First-principles data

[r2SCAN+rVV10] dimethylaminosilane on a clean niobium (110) surface, molecular adsorption, coverage 0.81 nm⁻² (remark: at best metastable, as a reacted form is lower in r2SCAN+rVV10): shortest interfacial Si-Nb bond, adsorbate Si to substrate Nb = 2.64 Å, shortest interfacial N-Nb bond, adsorbate N to substrate Nb = 2.30 Å, shortest interfacial H-Nb bond, adsorbate H to substrate Nb = 1.91 Å, largest Δr(Si–H) upon adsorption = 0.211 Å, largest Δr(Si–N) upon adsorption = 0.139 Å, largest Δr(C–N) upon adsorption = 0.027 Å